Calculated properties

| formula | symmetry | case | method | remark | computed band gap [eV] | expt. |
|---|---|---|---|---|---|---|
| Co<sub>8</sub>Al(1 1 0) surface | No. 139 | 10.5 Å film | PBEsol | - | 0.0 | - |
| SrFe<sub>2</sub>ZrO<sub>6</sub> | No. 31 | - | optPBE-vdW | not the ground state | 0.0 | - |
| Ca<sub>2</sub>Ru<sub>3</sub>O<sub>8</sub>(1 1 0) surface | No. 12 | 14.9 Å film | r2SCAN | - | 0.0 | - |
| magnesium oxide (MgO) | No. 186 | (11-20) surface, 8.1 Å film | BEEF-vdW | - | 2.8 | bulk MgO (Fm-3m): band gap = 7.7 eV (direct, optical) |
| Ir<sub>4</sub>Zn<sub>5</sub>(1 1 0) surface | No. 139 | 22.5 Å film | HSE06 | - | 0.0 | - |
| Ga2Se3S2 | Cm | - | rev-vdW-DF2 | - | 1.9 | - |
| cubic barium stannate | - | - | HSE06 | - | 2.6 | band gap = 3.1 eV (perovskite) |
| Zn2Ge3O8 | - | (100) film, about 10 Å thick (on the ordered crystal's own axes), with Mg for the outermost Zn | HSE06 | - | 4.5 | - |
| Ca3Mg4Y2 | P-3m1 | (0001) surface, 10.2 Å film | HSE06 | - | 0.0 | - |
| ordered In<sub>0.5</sub>GaAl<sub>0.5</sub>O<sub>3</sub> | No. 15 | - | PBEsol | - | 2.0 | - |
| NbRu<sub>3</sub>Co<sub>2</sub>Al<sub>4</sub>(1 1 0) surface | No. 99 | 6.4 Å film | HSE06 | - | 0.0 | - |
| NiAl<sub>12</sub>(0 0 1) surface | No. 204 | 3.7 Å film | HSE06 | - | 0.0 | - |
| Co<sub>5</sub>Te<sub>6</sub> | No. 148 | - | HSE06 | - | 0.0 | - |
| RbTl2F7 | Cmmm | - | N12 | - | 2.2 | - |
| Pb3Sn3S2Se4 | P-3m1 | (10-10) surface, 10.9 Å film | HISS | - | 1.0 | - |
| TaNb2O6 | P42/mnm | (101) surface, 8.6 Å film | optB88-vdW | - | 0.0 | - |
| YTiGe | I4/mmm | (100) surface, 8.0 Å film | r2SCAN | - | 0.0 | - |
| K2SiF2Br2Cl2 | Fmmm | - | DD-RSH-CAM | - | 7.5 | - |
| Y<sub>6</sub>Si<sub>2</sub>CI<sub>6</sub> | No. 12 | - | HSE06+D3(BJ) | - | 0.8 | - |
| SrPtH<sub>4</sub>(0 0 1) surface | No. 71 | 10.5 Å film | HSE06 | - | 2.9 | - |
| Ni2AgIn2 | - | (0001) film, about 10 Å thick (on the ordered crystal's own axes), with Bi for the outermost In | HSEsol+SOC | - | 0.0 | - |
| Cs2ZnSnTe4 | I-42m | (100) surface, 9.0 Å film | HSE06 | - | 2.2 | - |
| LaYNiCu(1 1 0) surface | No. 216 | 7.3 Å film | PBEsol | - | 0.0 | - |
| Au<sub>3</sub>Zn(11-20) surface | No. 187 | 4.4 Å film | PBEsol | - | 0.0 | - |
| RuPtO<sub>4</sub> | No. 14 | - | TM | - | 0.0 | - |
| CrB-type scandium monosilicide(1 0 0) surface | No. 63 | 7.9 Å film | r2SCAN | - | 0.0 | bulk ScSi (Cmcm): band gap = 0 eV (metallic, no gap) |
| ScHfRuCo(1 1 0) surface | No. 99 | 6.7 Å film | HSE06 | - | 0.0 | - |
| HfCoGe | No. 189 | - | r2SCAN | - | 0.0 | - |
| ordered KIn<sub>0.75</sub>Ga<sub>0.25</sub>S<sub>2</sub> | No. 1 | - | AK13 | - | 3.4 | - |
| ordered Hg<sub>0.2</sub>Zn<sub>0.8</sub>S<sub>0.2</sub>Te<sub>0.8</sub> | No. 22 | - | CAM-B3LYP | - | 4.3 | - |
| beta-RbCO<sub>2</sub>(0 1 0) surface | - | 16.9 Å film | r²SCAN+D3(BJ) | - | 0.0 | - |
| Co<sub>3</sub>Ni(1 0 0) surface | No. 59 | 6.0 Å film | PBEsol | - | 0.0 | - |